Computed values

PBEsol predicts that antifluorite K<sub>2</sub>Po (111) (9.6 Å thick layer) has an E<sub>vac</sub> − E<sub>VBM</sub> of 3.55 eV.
HISS predicts that the (110) surface of LiC2HO2 in P-1 (8.9 Å film) has an E<sub>vac</sub> − E<sub>VBM</sub> of 8.44 eV.
r2SCAN+rVV10 predicts that tetragonal Rb<sub>2</sub>MgCl<sub>2</sub>I<sub>2</sub> (100) in I4/mmm (7.6 Å thick layer) has an E<sub>vac</sub> − E<sub>VBM</sub> of 5.45 eV.
PBEsol gives monoclinic Cu<sub>2</sub>HgGeS<sub>3</sub>Se (010) in Cm (7.8 Å thick layer) an E<sub>vac</sub> − E<sub>VBM</sub> of 5.62 eV.
HSEsol predicts that tetragonal ordered Hg<sub>0.2</sub>Zn<sub>0.8</sub>Te (100) in I-4m2 (8.7 Å thick layer) has an E<sub>vac</sub> − E<sub>VBM</sub> of 5.60 eV.
rev-vdW-DF2 predicts that a sheet of orthorhombic ordered ZrS<sub>0.5</sub>Se<sub>1.5</sub> in Pmn2<sub>1</sub> (N = 4 layers) (remark: doubtful) has an E<sub>vac</sub> − E<sub>VBM</sub> of 5.85 eV.
HSE12s predicts that cubic KNa<sub>2</sub>P (110) in Fm-3m (12.7 Å thick layer) has an E<sub>vac</sub> − E<sub>VBM</sub> of 3.21 eV.
HISS+SOC gives the (110) surface of Li2CaI4 in C2/m (13.0 Å film) an E<sub>vac</sub> − E<sub>VBM</sub> of 7.30 eV.